Calculated properties

## MgPdF6 in Fm-3m
r2SCAN-L results
change in ¹⁹F NMR shielding with volume: -1.47 ppm per %
maximum ¹⁹F shielding span: 96 ppm